First-principles data

[HSE06] Ba2Mg6Sn3 in P-62m (remark: doubtful: it includes the strain energy of another functional's geometry): ΔHf = -0.41 eV/atom
[AM05] Y4Co2NiGa in Pmm2 (remark: doubtful: it includes the strain energy of another functional's geometry): ΔHf = -0.32 eV/atom
[r2SCAN] ordered SnCd0.75Hg0.25S2 in P-3m1: ΔHf = -0.27 eV/atom
[MS0] CdHgMgO3 in Cc (remark: doubtful: it includes the strain energy of another functional's geometry): ΔHf = -1.36 eV/atom